{"formula": "cyclo[CH2CH2CH2CH2CH2CH]_ads → cyclo[CH2CH2CH2CH2CHCH]_ads + H_ads at the molybdenum (111) surface", "xc": "optB88-vdW//rev-vdW-DF2", "remark": "not checked against measurements", "energy change of the surface reaction, each species adsorbed on its own [eV]": -0.34}
{"formula": "cyclo[C(C(C)(CH2))CHCHC(CH2)CHCH](ads) → cyclo[C(C(C)(CH))CHCHC(CH2)CHCH](ads) + H(ads) on Ru(0001)", "xc": "RPBE//rev-vdW-DF2", "remark": "not checked against measurements", "energy change of the surface reaction, each species adsorbed on its own [eV]": 0.30}